First-principles data

[r²SCAN] a-InGaZnO4 (low density, 5.53 g/cc), In atom (bonded to 6 O; 3.89 Å from the defect) at an O vacancy (charge +2; the missing O was bonded to 2 In and 1 Zn; nearest metals In at 2.2 Å, In at 2.4 Å, Zn at 2.6 Å, Zn at 3.7 Å and Zn at 3.7 Å) (remark: such values missed their lab check, which had only other elements; a learned potential made the glass): QCC C_Q for In-115 = -101 MHz, EFG asymmetry parameter η = 0.28